SrAg2Se2 in P-3m1 by SevenNet-0 (machine-learned potential) -> lowest optical phonon at the zone centre (negative if imaginary) 48.58 cm⁻¹
Cu3Au-type TiIr3, (001) in-plane biaxial strain of -1% by DFT (PBEsol) -> lowest optical phonon at the zone centre (negative if imaginary) 133.6 cm⁻¹
InAl3P3As in Pmm2 by DFT (r2SCAN) -> lowest optical phonon at the zone centre (negative if imaginary) 75.53 cm⁻¹, mean electronic relative permittivity 8.043, long-wavelength refractive index (mean over directions) 2.836
V2ZnPd5 in I4/mmm by DFT (PBEsol) -> lowest optical phonon at the zone centre (negative if imaginary) 81.80 cm⁻¹
Mg3Ga in Pm-3m by hybrid DFT (HSE06) -> lowest optical phonon at the zone centre (negative if imaginary) 133.5 cm⁻¹
Al6PAs4Sb in P3m1 by DFT (r2SCAN) -> lowest optical phonon at the zone centre (negative if imaginary) 41.99 cm⁻¹, mean lattice thermal conductivity at 300 K 38.76 W/(m K), lattice thermal conductivity across the c axis at 300 K 48.03 W/(m K), mean lattice thermal conductivity at 300 K with a single isotope of each element 39.05 W/(m K)
HP1-SiS2 by rVV10 -> lowest optical phonon at the zone centre (negative if imaginary) 80.10 cm⁻¹
HfV4W in F-43m by hybrid DFT (HSE06) -> lowest optical phonon at the zone centre (negative if imaginary) 131.8 cm⁻¹